Computed values

harmonic transition-state theory on optB88-vdW//rev-vdW-DF2 gives the bond-breaking step CH$_3$CH(CH$_3$)OH* → CH$_3$CH(CH$_3$)O* + H* on oxygen-precovered molybdenum (110), 10.7 O nm⁻² (simulation cell of 1.12 nm² in the surface plane) (remark: the same calculation in rev-vdW-DF2 missed its lab check on clean surfaces' barriers; the layer has a lower arrangement that the search missed; any barrier to entering the layer is left out; may be too fast, as any rise to the separated fragments isn't counted) a log10 of the reactive sticking coefficient at 300 °C, neglecting site blocking by the layer of 0.0.